- alpha-TeVO4(001) slab, d_slab = 18.1 Å: r2SCAN mean nearest-neighbor separation 1.820 Å, film thickness measured between the outermost atomic centers 16.98 Å, minimum atomic pair distance r_min 1.595 Å
- Cu2GeSe3 (Cmc21), (100) surface, 11.7 Å film: HSE06 mean nearest-neighbor separation 2.360 Å, film thickness measured between the outermost atomic centers 9.959 Å, minimum atomic pair distance r_min 2.321 Å
- ScNiAl4(110) slab (No. 11), d_slab = 11.4 Å: r2SCAN mean nearest-neighbor separation 2.481 Å, film thickness measured between the outermost atomic centers 10.66 Å, minimum atomic pair distance r_min 2.288 Å
- CaLa2ZrO6(10-10) slab (No. 148), d_slab = 3.4 Å: HSE06 mean nearest-neighbor separation 2.074 Å, film thickness measured between the outermost atomic centers 2.835 Å, minimum atomic pair distance r_min 1.941 Å
- Sr2CdO3(010) slab (No. 71), d_slab = 10.1 Å: HSE06 mean nearest-neighbor separation 2.424 Å, film thickness measured between the outermost atomic centers 7.598 Å, minimum atomic pair distance r_min 2.381 Å
- BaPtTeO6(11-20) slab (No. 149), d_slab = 7.9 Å: HSE06 mean nearest-neighbor separation 1.966 Å, film thickness measured between the outermost atomic centers 7.380 Å, minimum atomic pair distance r_min 1.809 Å
- YScPd2, thin film exposing the (110) face, thickness ≈ 7 Å, Cu substituted for the outermost Pd: PBEsol mean nearest-neighbor separation 2.756 Å, vertical distance between the top and bottom atoms 4.919 Å, nearest-neighbor distance between a substituted site and the rest of the film 2.621 Å
- Nb4GeC2Sb(11-20) slab (No. 187), d_slab = 4.9 Å: r2SCAN mean nearest-neighbor separation 2.273 Å, film thickness measured between the outermost atomic centers 4.098 Å, minimum atomic pair distance r_min 2.071 Å